{"formula": "Tl₃RhF₆", "sg": "Fm3̄m", "xc": "r²SCAN+rVV10", "cell volume per atom [Å³/atom]": 18.1}
{"formula": "AgIn3Sb2Te2", "sg": "P-4m2", "xc": "r²SCANh", "magnetic moment per atom [Bohr magnetons per atom]": 0.00}
{"formula": "AgHgS", "sg": "C2/m", "xc": "DFT-r2SCAN", "G-modulus [GPa]": 6, "Young's modulus (Y) [GPa]": 17}
{"formula": "Sc₂ZrN₂", "sg": "Immm", "xc": "DFT-r2SCAN", "G-modulus [GPa]": 108, "Young's modulus (Y) [GPa]": 266}